Computed values

Crystal & Space group & System & Functional & Remark & Result \\
\hline
4H-SiC & - & Ga on the Si site neighboring O on the C site, 4H polytype, charge 0, spin 1/2, on the hexagonal site of Si and the quasi-cubic site of C, about C1 symmetry, nucleus: Si with 4 C at 1.84 to 1.89 Å, 3.15 Å from the atom with the most spin & r2SCAN on HSE06 geometries & - & net spin on the atom (in its Voronoi cell) 0.018 electrons \\
diamond cubic Si & - & substitutional Au dopant neighboring vanadium in an interstitial position, charge -1, spin 3/2, about C3v symmetry, nucleus: Si with 4 Si at 2.36 to 2.43 Å and 1 V at 2.72 Å, 2.72 Å from the atom with the most spin, mean of 3 alike & PBEsol on HSE06 geometries & sensitive to the k-mesh & net spin on the atom (in its Voronoi cell) 0.085 electrons \\
zircon-type HfSiO$_4$ & - & Ti on the Hf site neighboring a Hf monovacancy, charge -1, spin 1/2, about C1 symmetry, nucleus: Hf with 8 O at 1.97 to 2.36 Å, 2.36 Å from the atom with the most spin & DD-PBE0 on HSE06 geometries & this charge is never the stable one & net spin on the atom (in its Voronoi cell) -0.008 electrons \\
monoclinic HfO2 & P21/c & Mg on Hf's site next to Sn on Hf's site, charge -1, spin 1/2, about C1 symmetry, nucleus: Hf with 7 O at 2.03 to 2.21 Å, 2.17 Å from the atom with the most spin & PBEsol on HSE06 geometries & this charge is never the stable one & net spin on the atom (in its Voronoi cell) -0.011 electrons \\
wurtzite AlN & - & Sc on the Al site neighboring Ti on the Al site, charge 0, spin 1/2, about Cs symmetry, nucleus: Al with 4 N at 1.88 to 1.91 Å, 2.98 Å from the atom with the most spin, mean of 2 alike & PBEsol on HSE06 geometries & - & net spin on the atom (in its Voronoi cell) 0.005 electrons \\
monoclinic ZrO2 & P21/c & C on O's site next to Cl on O's site, charge -2, spin 1/2, on the O site with 4 Zr at a mean 2.21 Å and the O site with 3 Zr at a mean 2.09 Å, about C1 symmetry, nucleus: Zr with 7 O at 2.06 to 2.29 Å, 5.55 Å from the atom with the most spin & hybrid DFT (HSE06) & - & net spin on the atom (in its Voronoi cell) 0.005 electrons; net s spin on the atom (in its PAW sphere) 0.001 electrons; net d spin on the atom (in its PAW sphere) 0.004 electrons \\
ZrHfO$_4$ & Pc & Mg on the Hf site neighboring an O monovacancy, polar orthorhombic phase, Hf and Zr in alternate (001) planes, charge +1, spin 1/2, on the O site with 2 Hf and 1 Zr at a mean 2.11 Å, about C1 symmetry, nucleus: Hf with 7 O at 2.03 to 2.28 Å, 3.16 Å from the atom with the most spin & PBEsol on HSE06 geometries & this charge is never the stable one & net spin on the atom (in its Voronoi cell) -0.004 electrons \\
hexagonal La$_2$O$_3$ & P$\bar{3}$m1 & Y on the La site neighboring Y on the La site, charge -1, spin 1/2, about C1 symmetry, nucleus: La with 7 O at 2.31 to 2.77 Å, 6.65 Å from the atom with the most spin & DD-PBE0 on HSE06 geometries & the defect's images may have set the spin's place & net spin on the atom (in its Voronoi cell) 0.005 electrons \\